Within HSE06 hybrid DFT, substitutional Si on the Sb site in AgCu₂SbSe₄ [I4̄2m, No. 121] (1 out of 4) is found to have an average DOS within approximately ±0.4 eV of the Fermi level of 0.288 states/eV per atom. Zr₂TaNbNi₄Ge₈ [I4mm, No. 107] was studied in PET-OMat-S (machine-learned potential), where its aggregate shear-wave velocity VS equals 2.846 km/s and its Debye temperature from elastic wave velocities equals 377.5 K. The (10-10) surface of CoSnF6 [R-3] (6.0 Å film) was studied in HSE06 hybrid DFT, where its conduction band minimum below the vacuum level equals 5.01 eV. the ordered In₀.₅Ga₀.₅S(010) surface [P2₁/m, No. 11] (film 11.0 angstroms in thickness) was studied in HSE06 hybrid DFT, where its surface energy equals 0.23 J/m^2. the LaNi₄Si₂(101) surface [I4/mcm, No. 140] (film 5.1 angstroms in thickness) was studied in HSE06 hybrid DFT (remark: doubtful: it includes the strain energy of another functional's geometry), where its surface energy equals 1.43 J/m^2. the NaCuC₂(110) surface [P4/mmm, No. 123] (film 10.5 angstroms in thickness) was studied in HISS, where its conduction band minimum below the vacuum level equals 3.48 eV. Cu₇PtAu [Imm2, No. 44] was studied in PET-OMAD-S (machine-learned potential), where its modulus of rigidity (Hill average) equals 49.87 GPa, its Hill Young's modulus EH equals 136.0 GPa, its max. Γ phonon freq. (computed cell) equals 239.8 cm-1, its mixing energy relative to Pt₈Au and Cu₈Au in the Immm structure equals -63.89 meV per atom, its Poisson's ratio from the Hill-averaged bulk and shear moduli equals 0.363 and its longitudinal sound velocity vl (polycrystalline) equals 4.332 km/s. Within r2SCAN meta-GGA, a (100) film of SrMnRhGe2 (about 8 Å thick, with Ti for the outermost Mn) is found to have a magnetization M of 0.47 μ_B/atom. A neutral Si vacancy (site 2 of 2) in SrLaRu2Si2 [P4mm] (24-atom cell, from the pure elements) was studied in PET-OMat-S (machine-learned potential), where its E_form equals 3.61 eV. Within N12-SX, the rock-salt radium oxide(110) surface (film 16.0 angstroms in thickness) (remark: doubtful: it includes the strain energy of another functional's geometry) is found to have a surface energy of 0.60 J/m^2. Substitutional As on the Sb site in Ca₂ScSbO₆ [P2₁/c, No. 14] (1 out of 4) was studied in HSE06 hybrid DFT (remark: doubtful: it includes the strain energy of another functional's geometry), where its substitution energy E_sub equals 0.89 eV. Within SOGGA, substitutional Sb on the Si site (site 2 of 2) in MgHgSi₂As₄ [I4̄, No. 82] (1 out of 16) is found to have a calculated max. energy gap near EF of 0.516 eV and a calculated HOMO-LUMO gap of 0.000 eV. Within SevenNet-l3i5 (machine-learned potential), Mg₂CuAs₂O₈ [P1̄, No. 2] is found to have a lowest optical phonon frequency at Γ (imaginary shown as negative) of 112.0 cm-1. Within vdW-DF-C09, CsTlTaCl₆ [P3m1, No. 156] is found to have an average DOS within approximately ±0.4 eV of the Fermi level of 0.728 states/eV per atom. Within DFT (PBEsol), BaSr₃Sn₂O₈ [Cm, No. 8] is found to have a calculated band gap Eg of 2.82 eV. Within DFT (PBEsol), Sn substituting for As in SrRh6GeAs3 [P-6m2] (1 in 9) is found to have an average DOS within approximately ±0.4 eV of the Fermi level of 0.454 states/eV per atom. A neutral Co vacancy in SrCo₆S₈ [R3̄, No. 148] (30-atom cell, chemical potentials of the pure elements) was studied in DFT (PBEsol), where its E_form equals 1.41 eV. the CsAuC₂(110) surface [P4/mmm, No. 123] (film 10.0 angstroms in thickness) was studied in HSE06 hybrid DFT, where its VBM depth below vacuum equals 5.06 eV. Within r²SCAN+rVV10, the Mn₃Ga₄(101̄1) surface [R3̄m, No. 166] (film 7.1 angstroms in thickness) is found to have a workfunction of 4.22 eV. Within DFT (PBEsol), the AuAg₂Sn(100) surface [I4̄m2, No. 119] (film 6.5 angstroms in thickness) is found to have a workfunction of 4.41 eV. Within r2SCAN meta-GGA, the Pd₈Au₃(100) surface [C2/m, No. 12] (film 8.5 angstroms in thickness) is found to have an average DOS within approximately ±0.2 eV of the Fermi level of 1.375 states/eV per atom. Within HISS, the AlBAs₂(112̄0) surface [R3m, No. 160] (film 9.2 angstroms in thickness) is found to have a calculated direct gap Eg,dir of 1.717 eV. the NiCuAl(001) surface [Cmcm, No. 63] (film 3.8 angstroms in thickness) was studied in PET-OMat-S (machine-learned potential), where its surface energy equals 1.79 J/m^2. Substitutional Li on the Cu site in Pt₄Cu₂Al₉ [P1̄, No. 2] (1 out of 4) was studied in r²SCAN+rVV10, where its substitution energy E_sub equals 0.69 eV. the La₂PtPd₂(001) surface [Immm, No. 71] (film 12.1 angstroms in thickness) was studied in rev-vdW-DF2 (remark: doubtful: it includes the strain energy of another functional's geometry), where its surface energy equals 1.55 J/m^2. Within r2SCAN meta-GGA, a neutral N vacancy (next to 2 In, 3 Sc and 1 Y) in YSc₄InN₆ [Pm, No. 6] (supercell of 24 atoms) is found to have an average outward displacement of the defect's nearest neighbors of 0.045 Å and a displacement d_max of the most displaced host atom of 0.156 Å. the BaSrMgAs₂(110) surface [Cmc2₁, No. 36] (film 13.1 angstroms in thickness) was studied in DFT (PBEsol), where its calculated band gap Eg equals 0.86 eV. Within r2SCAN meta-GGA, substitutional Er on the W site in α-tungsten trioxide [P4/nmm, No. 129] (25% Er doping) is found to have a net spin magnetic moment per cell of 6 Bohr magnetons and a highest spin moment of any atom of 3.291 Bohr magnetons. Within r2SCAN meta-GGA, substitutional Bi on the Ca site in CaMgAsO₄F [C2/c, No. 15] (1 out of 4) is found to have a calculated max. energy gap near EF of 3.466 eV and a calculated HOMO-LUMO gap of 1.394 eV. the IrCo₂NiGa₄(112̄0) surface [R3̄m, No. 166] (film 4.1 angstroms in thickness) was studied in HISS (remark: doubtful), where its spin polarisation of the electronic states near the Fermi level equals 13.48 %. Substitutional Hf on the Nb site in D022 NbPd₃ (1 out of 9) was studied in DFT (PBEsol), where its substitution energy E_sub equals -1.50 eV. Within DFT (PBEsol), HfZrIr₂Sb₂ [P4̄2m, No. 111] is found to have a C33 of 238.9 GPa, a C44 of 62.07 GPa, a max. Γ phonon freq. (computed cell) of 233.1 cm-1, a mixing energy relative to HfIrSb and ZrIrSb in the P4̄2m structure of -5.583 meV per atom, a Poisson's ratio from the Hill-averaged bulk and shear moduli of 0.314 and a longitudinal sound velocity vl (polycrystalline) of 4.522 km/s.